Calculated properties

RPA@r2SCAN predicts that YRu [R-3m, no. 166] has an energy of formation of 0.06 eV/atom.